According to r2SCAN+rVV10, C16H12Te2 (P21/c) has a directional harmonic mean hole mass ⟨1/mh*⟩⁻¹ of 2.898 m0.